Simulation summary

Formula	Case	Theory	Remark	Stable charge with the Fermi level at the VBM of amorphous HfO2 [e]	Stable charge with the Fermi level at the CBM of amorphous HfO2 [e]
H_i point defect near the interface of a-HfO$_2$ on a-Al$_2$O$_3$	depth of 1.9 Å in amorphous Al$_2$O$_3$ from interface 1, 1 O neighbor(s) in charge state +1, 2 Al neighbor(s) in charge state -1	r²SCAN	one site in one model; shallow levels aren't counted	1	-1